Crystal, Symmetry, Theory, ΔE_mix vs. I4̄2d Nb₂FePtSn₂ and I4̄2d Nb₂FeNiSn₂ [meV per atom]
Nb4Fe2NiPtSn4, I-4, vdW-DF3-opt2, 6.425